Calculated properties

Within HSE06 hybrid DFT, an ordered K0.6Na0.4I(010) slab (Immm, No. 71) (film 13.7 angstroms in thickness) is found to have an ionisation energy of 6.40 eV.
A (001)-oriented film of NiGaO3 (thickness ≈ 9 Å, indexed as {0001} in the underlying hexagonal cell, In substituted for the outermost Ga) was studied in HSE06 hybrid DFT, where its ionisation energy equals 5.12 eV.
Within r2SCAN meta-GGA, a (001)-oriented surface of aragonite (CaCO3) (film 4.0 angstroms in thickness) is found to have an ionisation energy of 5.71 eV.
Within HSE06 hybrid DFT, a CdS(11-20) slab (R3m, No. 160) (film 10.3 angstroms in thickness) is found to have an ionisation energy of 6.62 eV. Experiment gives CdS (phase not stated) an ionisation energy of 7.26 eV (photothreshold).
a Li2TlAsS4(100) slab (I-42m, No. 121) (film 9.9 angstroms in thickness) was studied in HSE06 hybrid DFT, where its ionisation energy equals 6.54 eV.
a TiS(100) slab (I41md, No. 109) (film 11.2 angstroms in thickness) was studied in WC, where its ionisation energy equals 4.11 eV.
Within r2SCAN meta-GGA, a LaNbO4(101) slab (I41/a, No. 88) (film 14.6 angstroms in thickness) is found to have an ionisation energy of 5.50 eV.
a SrCuS2(001) slab (Cmcm, No. 63) (film 9.0 angstroms in thickness) was studied in DFT (PBEsol), where its ionisation energy equals 4.75 eV.